- LaIn5 (Immm, No. 71): r²SCAN K_0 51 GPa
- SrSn3S4 (R3m): r²SCAN V/N 27.4 Å^3/atom
- CuGaAl4Se8 (P-42m, No. 111): HSE calculated direct band gap 2.22 eV
- BaSnP (P4/nmm, No. 129): r²SCAN mass density 4.86 g/cm^3, signed distance to the hull of all other phases (positive above) 27 meV/atom, energy of cohesion 3.76 eV atom⁻¹, DOS at the Fermi level 0.35 per eV per atom
- BiWSbO6 (C2, No. 5), treated as non-magnetic: r²SCAN V/N 14.1 Å^3/atom
- Sr2PtN2 (I4/mmm, No. 139): r²SCAN largest local moment 0.50 μ_B, magnetization 0.00 T, energy of the lowest non-ferromagnetic order relative to the ferromagnetic state -80 meV per magnetic atom
- TiV6Ge (Pm-3), (321) surface: r²SCAN workfunction 3.75 eV
- Sr3Ga3N5 (P-1): HSE a-axis lattice thermal conductivity at 300 K (BTE, HSE06) 3.78 W m⁻¹ K⁻¹, phononic thermal conductivity κ_ph parallel to the crystallographic b axis at 300 K from the BTE at the HSE06 level 3.29 W m⁻¹ K⁻¹, lattice part of the thermal conductivity parallel to c at 300 K (Boltzmann transport theory, HSE06 hybrid DFT) 3.83 W m⁻¹ K⁻¹, phonon MFP at 50% of cumulative κ_L at 300 K from the HSE06 Boltzmann transport equation 70.0 nm, HSE06-BTE average κ_lat at 300 K with no isotope scattering 3.54 W m⁻¹ K⁻¹, proportion of heat-carrying phonon scattering due to 4-phonon interactions at 300 K (Peierls-Boltzmann equation, HSE06 hybrid functional) 9.2 %
- Nb3Cu (P4/nmm, No. 129): phonons alone in r²SCAN, at 300 K electronic mean free path ℓ at T = 300 K from r²SCAN, with any spin–orbit coupling correction included 3.9 nm, resistivity due to phonon scattering at 300 K, calculated with the r2SCAN functional and any correction for spin-orbit interaction 25.30 micro-ohm cm
- KPt2Se3 (R-3m, No. 166): r²SCAN κ_lat along the a axis at 300 K from the phonon Boltzmann equation in r2SCAN 4.04 W m⁻¹ K⁻¹, κ_L along b at 300 K (r2SCAN, phonon BTE) 4.04 W m⁻¹ K⁻¹, lattice thermal conductivity along the c axis at 300 K (BTE, r2SCAN) 0.64 W m⁻¹ K⁻¹, Λ_50 at 300 K (phonon BTE, r2SCAN) 46.7 nm, r2SCAN-BTE orientationally averaged lattice thermal conductivity at 300 K in the isotopically pure limit 2.97 W m⁻¹ K⁻¹, four-phonon scattering fraction for heat-carrying modes at 300 K from the Boltzmann transport equation with r2SCAN 10.4 %
- Ga3BN4 (Cm, No. 8): r²SCAN, of the electrons alone, at long wavelengths double refraction 0.047, refraction index 2.322
- YCrO4F (P21/c, No. 14): r²SCAN+U mass density 4.05 g/cm^3, signed distance to the hull of all other phases (positive above) 8 meV/atom
- HfZr2O (C2/c, No. 15): r²SCAN current spin polarisation (positive for majority spin) 0.00 %, ħω_p (minimum over directions) 1.60 eV, maximum directional plasma frequency ω_p,max 2.65 eV, ρλ figure of merit 39.0 10⁻¹⁶ Ω m², resistivity–mean free path product along the most favorable axis 23.5 10⁻¹⁶ Ω m², highest ρλ among the transport axes 59.4 10⁻¹⁶ Ω m²
- Ga4Se (I4/m): r²SCAN+rVV10 mass density 6.24 g/cm^3, signed distance to the hull of all other phases (positive above) 342 meV/atom, energy of cohesion 2.89 eV atom⁻¹, DOS at the Fermi level 0.32 per eV per atom
- Cs2In4O7 (P-31m, No. 162), (11-22) face: r²SCAN+rVV10 E_surf 1.00 J/m²
- Hf2TiN3 (I4/mmm, No. 139): r²SCAN+DMFT at 600 K with no U on the anions, paramagnetic lowest plasmon energy ħω_p from DMFT (highest-conductivity or averaged polarization) 3.27 eV
- SnVO4 (I41md, No. 109), temperature: 300: r²SCAN (remark: without scattering by spins) κ_L along the highest-κ direction at 300 K (r2SCAN, BTE) 2.89 W m⁻¹ K⁻¹, r2SCAN-BTE orientationally averaged lattice thermal conductivity at 300 K in the isotopically pure limit 2.85 W m⁻¹ K⁻¹, κ_lat along the a axis at 300 K from the phonon Boltzmann equation in r2SCAN 2.83 W m⁻¹ K⁻¹, κ_L along b at 300 K (r2SCAN, phonon BTE) 2.83 W m⁻¹ K⁻¹, lattice thermal conductivity along the c axis at 300 K (BTE, r2SCAN) 2.89 W m⁻¹ K⁻¹
- Sc2InO (Cmcm): r²SCAN r2SCAN square-wire resistivity ρ (w = 8 nm, T = 300 K, any SOC correction included) 39.4 micro-ohm cm, electron Drude lifetime τ_D at T = 300 K from r2SCAN, with spin–orbit correction if any 13.7 fs, phonon contribution to the resistivity at 77 K from Ziman's formula with the r2SCAN functional and any spin-orbit coupling (SOC) correction 6.51 micro-ohm cm, r2SCAN plasma frequency 2.79 eV, (1/ρ)(dρ/dT) of the phonon-limited resistivity at 300 K in r2SCAN with any SOC correction 0.384 % per K, resistivity anisotropy ρ_max/ρ_min (r2SCAN, with any spin-orbit correction) 4.46
- rubidium metatitanate (Rb2TiO3) (Cmce, No. 64): r²SCAN net magnetization 0.00 Bohr magnetons per atom
- nickel orthotellurate (Ni3TeO6) (R3, No. 146): r²SCAN G 86 GPa, Young's modulus 224 GPa
- actinium oxide (Ac2O3) (P-3m1, No. 164): r²SCAN formation energy from the elements -3.60 eV atom⁻¹
- PbIn2S4 (Pnma, No. 62), (001) face: r²SCAN+rVV10 E_surf 0.59 J/m²
- In4BiP3 (Amm2), temperature: 300, mass of: Bi, mass: 74.9: Boltzmann equation in r²SCAN+rVV10, with Bi's mass set to 74.9 (remark: without scattering by electrons; metallic, and in good metals electrons carry most of the heat; the lattice part leaves out scattering by electrons, so may be too high) b-axis lattice thermal conductivity at 300 K (BTE, r2SCAN) with the atomic mass of one element changed 8.67 W m⁻¹ K⁻¹, κ_ph ∥ c (300 K, phonon BTE, DFT-r2SCAN, modified mass for one element) 8.40 W m⁻¹ K⁻¹
- Ba2V3O9 (P21, No. 4): Boltzmann equation in r²SCAN+U (remark: without scattering by spins) r2SCAN+U Boltzmann-transport phonon thermal conductivity anisotropy factor (highest/lowest direction) at T = 300 K 1.56, lowest directional κ_L at 300 K (r2SCAN+U, phonon BTE) 0.69 W m⁻¹ K⁻¹, r2SCAN+U direction-averaged lattice thermal conductivity κ_L at 300 K 0.883 W m⁻¹ K⁻¹